aluminum arsenide (No. 216), shear plane (110), shear direction [1-10], remaining stresses zero by DFT-r2SCAN -> distance between the Al-As neighbours that the load stretches most (at 38.5% shear strain) 2.498 Å, distance between the Al-As neighbours that the load stretches most (at 42% shear strain) 2.503 Å, distance between the Al-As neighbours that the load stretches most (at 45.5% shear strain) 2.509 Å, distance between the Al-As neighbours that the load stretches most (at 49% shear strain) 2.514 Å, distance between the Al-As neighbours that the load stretches most (at 52.5% shear strain) 2.519 Å
gas-phase dissociation Sc(NEtMe)2(OH)⁺ (rearranged) → Sc(NEtMe)(OH)⁺ + NEtMe by ωB97M-V//ωB97X-D3(BJ) (remark: not checked against measurements) -> dissociation energy at 0 K 2.12 eV
single adatom of Co on Cu(100) with one quarter of its top-layer sites taken by Bi by transition-state theory on RPBE with r²SCAN+rVV10's prefactor (remark: not checked against measurements; the adatom is metastable, as it's lower once it enters or rearranges the surface; the added element's arrangement is assumed) -> rate per path of hopping in the easiest direction (25 °C) 980000 s⁻¹, rate per path of hopping in the easiest direction (100 °C) 2e+07 s⁻¹, rate per path of hopping in the easiest direction (250 °C) 6.2e+08 s⁻¹, rate per path of hopping in the easiest direction (400 °C) 4.2e+09 s⁻¹
ordered InAs0.25P0.75 (No. 215), interstitial Mn atom (Mn_i), ordered phase of the alloy, optimal growth conditions for incorporation, Mn chemical potential -0.64 eV relative to its elemental reference by r²SCAN+rVV10 with HSE06 band edges (remark: a lower state may be missing; not checked against measurements) -> formation energy with Fermi level at valence band top (charge +2) -0.09 eV, formation energy with Fermi level in mid gap 1.06 eV
amorphous HfO2 with 6.7 OH/nm², band of the bend of OH bonded to two Hf (mixed with the Hf-O stretch of OH bonded to two Hf; the 4th highest in wavenumber of 4 such; one mode per cell) at the reacting site after the step O-H* + HfCl4 → O-HfCl3* + HCl, supercell cross-section 1.2 nm² by rev-vdW-DF2 (remark: not checked against measurements; one small patch, and a learned potential made the glass; the product may have lower forms) -> infrared intensity (per cell, field normal to the surface) 17 km/mol
molybdenum disilicide (No. 139), Mo-site vacancy (V_Mo) by DFT-r2SCAN (remark: this method missed its lab check on diffusion in compounds; uses lower magnetic states in which it wasn't relaxed; may not be converged with the cell's size) -> effective formation energy (stoichiometric crystal at 300 °C) 2.39 eV
the aqueous cleavage of the Si-O bond of Si(OSiH3)F2-OSiH3 (a cluster model of SiO2) by F⁻, 4 further explicit waters, etchant at 1 mol/L, associative path by ωB97M-V/C-PCM//B3LYP-D4 (remark: this method missed its lab check) -> Gibbs energy barrier at 25 °C (largest rise from the reactants or any minimum reached first) 51.4 kJ/mol, log10 of the Eyring rate per bond in s⁻¹ (25 °C, 1 mol/L of etchant) 3.8
Zn diffusion along the (21-31) twin boundary in hcp Ru by DFT-PBEsol (remark: the same calculation in r2SCAN missed its lab check) -> activation energy including any defect formation (along [-12-1-3]) 2.63 eV, activation energy including any defect formation (in the plane, perpendicular to [-12-1-3]) 3.07 eV, activation energy in the easiest direction minus the bulk's -2.35 eV, activation energy in the easiest direction minus the bulk's, plus the segregation energy -3.03 eV
zircon-type hafnium silicate, Si–Si complex (Si_Hf–Si_Hf), charge +1, spin 1/2, about C1 symmetry, nucleus: Hf with 8 O at 2.11 to 2.28 Å, 4.55 Å from the atom with the most spin by r²SCAN on HSE06 geometries (remark: the isotropic part lacks core polarization) -> isotropic ¹⁷⁷Hf hyperfine coupling a -1.24 MHz, axial ¹⁷⁷Hf hyperfine coupling b (A∥ = a + 2b) 0.07 MHz
As vacancy in the interfacial region between Al2O3 and the Ga-terminated GaAs(001) substrate, 7.6 Å into the GaAs from interface 1, the upper cation-terminated (001) face of GaAs against Al2O3, site bonded to 4 Ga by DFT-HSE06 (remark: one site in one model; one charge is only metastable; this method missed its lab check) -> transition level above valence band of amorphous Al2O3 (+2/+1) 2.40 eV, transition level below conduction band of amorphous Al2O3 (+2/+1) 3.04 eV
ZB indium phosphide, O–Be complex (O_P–Be_In), charge 0, C3v symmetry, local vibrational mode: the 4th highest of 8, mostly of atoms other than the defect's Be and O by DFT-r2SCAN (remark: may lie within the host's longitudinal optical band) -> share of the mode's kinetic energy (on a P 2.17 Å from the defect's Be, the highest in share of 3 such) 0.17, share of the mode's kinetic energy (on a P 2.17 Å from the defect's Be, the 2nd highest in share of 3 such) 0.17, share of the mode's kinetic energy (on a P 2.17 Å from the defect's Be, the 3rd highest in share of 3 such) 0.17, share of the mode's kinetic energy (on the defect's Be) 0.03
titanium disilicide (No. 63), free-standing (010) nanofilm (thickness 1.58 nm), 11 atomic planes, Si termination top and bottom, bulk-truncated d12(Si–Ti) = 1.99 Å, 300 K, I ∥ [100] by PBEsol on rescaled r²SCAN geometries (remark: not checked against measurements) -> ballistic conductance per width 10.3 G₀/nm, ballistic conductance per cross-sectional area 0.510 ×10¹⁵ S/m², ratio to the bulk's ballistic conductance per area 1.35, ratio to the bulk's conductivity (at the same constant relaxation time) 1.38